dissociative electron capture by gaseous ReO2F to give ReO2 + F⁻
functional: ωB97M-V//ωB97X-D3(BJ)
remark: not checked against measurements
0 K thermochemical threshold energy: 2.73 eV

near-interface oxygen vacancy in the Al2O3/As-terminated In0.5Ga0.5As(001) stack, 5.2 Å into the amorphous Al2O3 from interface 1, the upper As-terminated (001) face of In0.5Ga0.5As against Al2O3, at a site bonded to 3 Al, Fermi level at the VBM of In0.5Ga0.5As, against O2 molecules
functional: r²SCAN
remark: one site in one model; not checked against measurements
formation energy (q = 0): 6.73 eV

Pd2Al (Pnma), r2SCAN structure, axes b < a < c
functional: GGA-PBEsol
average Fermi velocity: 6.10 ×10⁵ m/s

Co(0001) (clean surface), C atom (in C4H9S; bonded to 2 H, C and S) of reacted BuSH (split into C4H9S (on Co) and H (on Co)), adsorption density 1.19 nm⁻²
functional: RPBE ΔSCF on r2SCAN+rVV10 geometries
remark: not checked against measurements; other products may be lower
core-level C 1s binding-energy shift (relative to C bonded to 2 H, C and S in gaseous BuSH, after adding the adsorbate-free surface's work function): -1.80 eV

amorphous Al2O3 with 7.2×10¹⁴ OH/cm², reaction O-H* + Mo(NtBu)2(NMe2)2 → O-Mo(NtBu)2(NMe2)* + HNMe2 (Mo(NtBu)2(NMe2)2 = bis(tert-butylimido)bis(dimethylamido)molybdenum) at a full inhibitor layer of acetylacetone (enol) (bound by Hacac + OH* → C5H7O2* + H2O; 3.6 per nm²), less one molecule per cell,, simulation cell cross-section 1.11 nm²
functional: r2SCAN+rVV10
remark: not checked against measurements; one patch of a glass that a learned potential made; the slab has a lower form
energy change of reaction from isolated reactants to adsorbed products: 0.37 eV
overall energy change of reaction from isolated reactants to isolated products: 0.51 eV

zinc-blende boron nitride, carbon at the boron position (C(B)), 1E20 defects/cm3 of charge -1, C relaxes away from the ideal site, phonon scattering by carriers not included
functional: r2SCAN + T-matrix and Boltzmann transport
remark: this method missed its lab check on dopants that give free carriers
κL (300 K, defect mass perturbation only): 811 W/m-K

the gas-phase oxygen transfer RuO4 + CO → RuO3 + CO2
functional: ωB97M-V//ωB97X-D3(BJ)
remark: this method missed its lab check on transition metals' reaction enthalpies
H(products) − H(reactants) at 298 K: -214.2 kJ/mol
reaction Gibbs energy ΔrG at 100 °C and 1 bar: -220.0 kJ/mol
reaction Gibbs energy ΔrG at 200 °C and 1 bar: -221.4 kJ/mol
reaction Gibbs energy ΔrG at 300 °C and 1 bar: -222.6 kJ/mol
reaction Gibbs energy ΔrG at 400 °C and 1 bar: -223.8 kJ/mol

amorphous mixed oxide of indium, gallium and zinc in the atomic proportions 2:1:2, In atom (bonded to 6 O; 3.09 Å from the defect) at interstitial H (charge -1; as H on metal; nearest metals Zn at 1.7 Å, In at 1.8 Å, In at 2.4 Å, In at 3.1 Å and Zn at 3.6 Å)
functional: HSE06 on r2SCAN geometries
remark: such values missed their lab check, which had only other elements; a learned potential made the glass; usually not the lowest form at this charge; the sign means little, as η is near 1
QCC C_Q for In-115: 102 MHz

the reaction CH2CHCHCH2* + O* → CH2CHCCH2* + OH* on Rh(111)
functional: RPBE//rev-vdW-DF2
remark: not checked against measurements
surface reaction energy ΔE, each adsorbate in its own cell: 0.40 eV

isolated Na atom on free-standing monolayer 1H-MoS2 with one Nb-for-Mo substitution
functional: rev-vdW-DF2 on r2SCAN+rVV10 geometries
remark: the same calculation in r2SCAN+rVV10 missed its lab check
Eb at the lowest-energy site, relative to the free atom (positive = bound): 3.07 eV
saddle-point energy for permeation relative to the free atom: 6.28 eV
energy relative to an adatom on the pristine sheet at its deepest site: -1.88 eV
energy at the top of the pass-through path measured from the adatom state on the pristine monolayer: 7.47 eV

dinickel silicide (Pnma), (011) surface, outer planes as cut: Ni2/Ni2/Ni2/Ni2 at depths of 0.0/0.9/1.2/2.0 Å, axes: 5.0 × 3.7 × 7.0 Å
functional: optB88-vdW//rev-vdW-DF2
remark: not checked against measurements
E_vac − EF: 4.62 eV
lab value: Ni2Si (Pnma): work function = 4.94 eV

gaseous La(iPrCp)3⁺, doublet, rearranged, cation of: tris(isopropylcyclopentadienyl)lanthanum
functional: ωB97X-D3(BJ)
zero-point energy: 13.829 eV